Crystal	System	Theory	Remark	Result
clean InAs(111)B-(2×2) surface	reaction H2O(g) → OH* + H* (dissociative adsorption) at two atoms of one trimer (bare As and bare As), in-plane supercell area 1.92 nm²	transition-state theory on rev-vdW-DF2//r²SCAN+rVV10	r2SCAN+rVV10 missed its lab check on barriers	log10 r (r in s⁻¹ per free site), from the gas phase at 1 Torr and 400 °C -5.7; log10 r (r in s⁻¹ per free site), from the gas phase at 1 Torr and 550 °C -4.1; log10 r (r in s⁻¹ per free site), from the gas phase at 1 Torr and 700 °C -3.0
baddeleyite (zirconium dioxide)	substitutional Sc impurity at the Zr site, energetically preferred configuration in each charge state	HSE06 hybrid DFT	not checked against measurements	minimum principal component of the elastic dipole tensor, charge state -1, Fermi level at the valence band maximum (positive for expansion) -2.5 eV; intermediate principal component of the defect elastic dipole in charge state -1, Fermi energy at the valence-band maximum, positive for a defect that expands the host -1.4 eV; largest principal value of the elastic dipole tensor in charge state -1 with the Fermi level at the VBM (positive for lattice expansion) 2.6 eV